Computed values

With SCAN+rVV10, we obtain for O (No. 92) a total magnetic moment per atom of 1.0 μB per atom.

Calculations on Fe3Au8 (No. 12) (AFM, alternating (010) planes) with mBEEF yield a total magnetic moment per atom of 0.0 μB per atom.

With N12, we obtain for Hf2FeIr3 (Cmmm) a total magnetic moment per atom of 0.3 μB per atom.

Calculations on Mo6Co7 mu phase (uniaxially strained by +2.4% along [0001]) with r2SCAN yield a total magnetic moment per atom of 0.9 μB per atom.

With HSE06, we obtain for FeI3 (No. 148) (fixed RuI3 cell) a total magnetic moment per atom of 1.2 μB per atom.

Calculations on NaMnPO5 (No. 2) ([001], [010] shear strain component = +1.5%) with r2SCAN yield a total magnetic moment per atom of 0.0 μB per atom.

With LDA, we obtain for Hf2MnNi3 (R-3m) (spins parallel) a total magnetic moment per atom of 0.3 μB per atom.

Calculations on NiAlCl6 (No. 12) ((100) biaxial strain, ε = +4.5%) with r2SCAN+rVV10 yield a total magnetic moment per atom of 0.1 μB per atom.

Calculations on DyRuNi (No. 74) (-3.6% (100) biaxial strain, out-of-plane dimension fixed) with PBEsol (remark: doubtful: the cells may be in different spin or electronic states, so their differences needn't come from the stated change) yield a total magnetic moment per atom of 1.6 μB per atom.

Calculations on Sr3NiPtO6 (No. 167) with PBEsol yield a total magnetic moment per atom of 0.2 μB per atom.

With HSE06, we obtain for NaMoIn2F6 (P4/mmm) (P4/mmm order with 67% unlike pairs) a total magnetic moment per atom of 0.3 μB per atom.

Calculations on Ir2CoPdSi2 (P3m1) (-3% biaxial strain in the (0001) plane, other dimensions held) with SOGGA yield a total magnetic moment per atom of 0.1 μB per atom.